Br8Ta3, ultrathin sheet
functional: DFT-PBEsol
cell length a: 6.994 Å
average nearest-neighbor distance: 2.604 Å
thickness d from the bottommost to the topmost atom: 3.748 Å
Br–neighbour distance averaged over the 2 closest atoms: 2.622 Å

Co2NiSi6 (P-3m1)
functional: DFT-PBEsol
volume: 12.6 Å3/atom

CuS4Zn (001) surface (P2_1/c), 8.9 Å film
functional: DFT-PBEsol
E_vac − EF: 5.20 eV

wurtzite SZn, neutral vacancy on the Zn sublattice (V_Zn), 36-atom cell
functional: DFT-PBEsol
average displacement of first-nearest-neighbor atoms away from the defect site: -0.078 Å
maximum host-atom displacement Δr_max: 0.100 Å

Ba4KOSb3 (I4/mcm), neutral Ba self-interstitial (Ba_i), 36-atom cell
functional: DFT-PBE
total spin moment per cell: 1.997 μ_B
maximum atom-resolved spin moment: 0.073 μ_B

TiAl (C2/m), Mg substituting for Ti, 1 in 18
functional: DFT-r2SCAN
substitution energy: 1.01 eV

NbS4W (Cm), ultrathin sheet, 2 layers
functional: PBE+D3(BJ)
E_vac − EF: 5.95 eV

ordered AlP0.5As0.5 (Cm), neutral P-on-As antisite (P_As), under -3.6% of biaxial strain in the (11-20) plane ({110} on the underlying cubic axes), 36-atom cell
functional: DFT-PBEsol
average displacement of first-nearest-neighbor atoms away from the defect site: -0.062 Å
maximum host-atom displacement Δr_max: 0.064 Å

ordered InSe0.75S0.25 (Pm-3m)
functional: DFT-r2SCAN
DOS within ~0.4 eV of EF: 0.434 states/eV per atom
frequency of the highest optical mode at Γ in the computed cell: 152.1 1/cm
mixing energy relative to InSe and InS in the Fm-3m structure: 7.006 meV/atom

Al4Cu (Immm)
functional: PW91
DOS within ~0.2 eV of EF: 0.400 states/eV per atom

ordered In0.5Ga0.5S (P-3m1), ultrathin sheet, 3 layers
functional: PBE+D3
remark: doubtful
electron affinity: 4.32 eV

w-InN (11-20) surface, 7.2 Å film
functional: DFT-PBEsol
electron affinity: 4.91 eV
lab value: InN (P63mc): electron affinity = 5.8 eV (approximate)

TiRuSi, (001) film, about 7 Å thick (on the ordered crystal's own axes), with Pt for the outermost Si
functional: DFT (LDA)
DOS within ~0.2 eV of EF: 0.699 states/eV per atom

CoFeNi (100) surface (I4mm), 3.7 Å film
functional: DFT-PBE
DOS within ~0.2 eV of EF: 1.183 states/eV per atom
near-EF spin polarization: -73.82 %
maximum atom-resolved spin moment: 2.908 μ_B

ordered Cs2SiAs1.5P0.5 (Cm)
functional: MACE-MPA-0 (machine-learned potential)
G_VRH: 8.40 GPa
Hill-averaged Young's modulus: 22.47 GPa
frequency of the highest optical mode at Γ in the computed cell: 406.4 1/cm
mixing energy relative to Cs2SiP2 and Cs2SiAs2 in the Ibam structure: 0.835 meV/atom
VRH Poisson's ratio: 0.337
longitudinal wave speed cL in a polycrystal: 2.925 km s⁻¹

α-Sn (Fd-3m), (110) surface, 6.9 Å film, hydrogen-capped
functional: DFT-PBEsol
slab thickness between the outermost non-H nuclei: 4.510 Å
shortest distance between non-H atoms: 2.799 Å